Simulation summary

| Compound | Case | Method | Shortest N–Ir bond length between adsorbate and surface [Å] | d(N–H) in the adsorbate [Å] | Adsorbate N–N bond length [Å] |
|---|---|---|---|---|---|
| NH2NH adsorbed on Ir(111) precovered with 1.2 (EtCp) per nm² | 1.61 nm² cell | rev-vdW-DF2 | 2.11 | 1.03 | 1.45 |